Calculations on CdSnSeO$_6$ (P312, no. 149) with DFT-PBEsol (remark: without LO-TO splitting) yield a highest optical phonon frequency at Γ of 650 cm⁻¹.
Calculations on AgTeF$_6$ (Fm$\bar{3}$m, no. 225) (biaxial ε$_∥$ = +0.8%, (111) plane) with HISS yield a V/N of 21 A^3/atom.
With PBEsol+DMFT, we obtain for Pd$_4$SnBi (F$\bar{4}$3m, no. 216) (at the lattice parameters of Ag$_4$SnBi) a long-time d-shell moment in the paramagnet (maximum over sites) of 0.063 μ_B, a largest instantaneous d-shell magnetic moment of 0.672 μ_B and a quasiparticle mass enhancement 1/Z of 1.086.
With r2SCAN+rVV10, we obtain for FeCl4 (Cmmm) a maximum atom-resolved spin moment of 3.380 μ_B.
Calculations on manganese diboride (P6$_3$/mmc, no. 194) (at the lattice parameters of WB$_2$) with DFT-r2SCAN yield a ⟨d$_{NN}$⟩ of 1.903 Å and a mean distance d$_{avg}$ of the 10 nearest atoms from the Mn site of 2.350 Å.
With PET-OMat-S (machine-learned potential), we obtain for Ca2AuN (R-3m, No. 166) a modulus of rigidity (Hill average) of 31.31 GPa, a polycrystalline Young's modulus (Hill) of 79.00 GPa, a C$_{11}$ of 102.2 GPa, a C$_{12}$ of 31.15 GPa, a C$_{13}$ of 34.22 GPa and a C$_{33}$ of 93.50 GPa.
Calculations on TeSe$_2$ (C2/m, no. 12) (uniaxial [001] strain of +2%) with optPBE-vdW yield a V/N of 29 A^3/atom.
Calculations on Na$_2$PtIBr$_5$ (P1, no. 1) with r2SCAN+D3(BJ) yield a formation enthalpy of -1.2 eV atom⁻¹.
Calculations on RbGaGeBr$_6$ (P312, no. 149) with PET-OMat-S (machine-learned potential) yield a C$_{44}$ of 4.65 GPa, a ν$_{VRH}$ of 0.345, a longitudinal sound velocity v$_l$ (polycrystalline) of 2.364 km/s, a shear sound speed (polycrystalline) of 1.150 km/s and a Θ$_D$ (elastic) of 115.3 K.
With DFT-r2SCAN, we obtain for germanium diphosphide (Pa$\bar{3}$, no. 205) (at 16 GPa) a V/N of 15 A^3/atom.
Calculations on CuAuIn (Imma, no. 74) with OFR2 yield a V/N of 19 A^3/atom.
With rev-vdW-DF2, we obtain for AsSeCl (P21/m) an average electron effective mass of 0.29 m_e.
With optPBE-vdW, we obtain for YCoSi (P4/nmm, no. 129) a magnetic moment per atom of 0.1 μB/atom.
With SOGGA, we obtain for Sr$_2$TiSnO$_6$ (C2/m, no. 12) a formation enthalpy of -2.8 eV atom⁻¹.
With DFT-PBEsol, we obtain for C$_4$SiGe$_5$ (Cm, no. 8) an electronic density of states near the Fermi level (within about 0.2 eV) of 0.108 states/eV per atom.
With r2SCAN+rVV10, we obtain for Pb2ZnO2Cl2 (C2/m) a Γ-point frequency of the computational cell's topmost phonon branch of 577.3 cm⁻¹.
With DFT-HSE06, we obtain for Y2SbTe (P4/mmm) an electronic density of states near the Fermi level (within about 0.2 eV) of 0.311 states/eV per atom, an average band velocity magnitude at E$_F$ of 8.371 10⁵ m/s, a modulus of rigidity (Hill average) of 39.21 GPa, a polycrystalline Young's modulus (Hill) of 98.30 GPa, a C$_{11}$ of 115.0 GPa and a C$_{12}$ of 65.81 GPa.
Calculations on ZrTiNSe (R3m, no. 160) (at the lattice parameters of ZrTiCSe) with DFT-PBEsol yield a basal-plane resistivity due to electron-phonon scattering at 300 K of 32.31 μΩ-cm, an e-ph resistivity at 300 K (I ∥ c) of 38.90 μΩ-cm, an electron-phonon coupling parameter of 0.604 and an electronic mean free path at T = 300 K of 3.738 nm.
Calculations on RbSiH$_2$ (C2, no. 5) with DFT-HSE06 (remark: without LO-TO splitting) yield a highest optical phonon frequency at Γ of 1939 cm⁻¹.
Calculations on Mg$_6$AlGa (P4/mmm, no. 123) with DFT-HSE06 yield an electronic density of states near the Fermi level (within about 0.2 eV) of 0.352 states/eV per atom.
Calculations on Au$_4$O$_3$ (I4$_1$/amd, no. 141) with BEEF-vdW yield an electronic density of states near the Fermi level (within about 0.4 eV) of 0.386 states/eV per atom.
Calculations on PtPdNi$_2$Si$_2$ (P4mm, no. 99) (uniaxial [001] strain of +0.8%) with DFT-r2SCAN yield an average transverse strain of -0.280 %.
Calculations on NiAl3 (C2/m) (+1% uniaxial strain along [100]) with DFT-r2SCAN yield an electronic density of states near the Fermi level (within about 0.2 eV) of 0.452 states/eV per atom, an average band velocity magnitude at E$_F$ of 6.809 10⁵ m/s, an E$_{strain}$ of 0.189 meV per atom and a longitudinal stress in uniaxial tension (+) or compression (−) of 0.608 GPa.
With TASK, we obtain for LiCa$_2$PO (P4/mmm, no. 123) a hole effective mass (harmonic mean over directions) of 0.279 m_e.